DFT results

r²SCAN shifted to the HSE06 gap run on Pm2PrN3 (P-3m1) (remark: 4f levels left out) finished: calculated absorption onset energy minus bandgap = 0.15 eV, photon energy at which the direct absorption coefficient reaches 10 μm⁻¹ = 0.80 eV, direct absorption coefficient at 589 nm = 24 per μm, photovoltaic efficiency limit of a 0.5 μm film from direct optical transitions = 17.0 %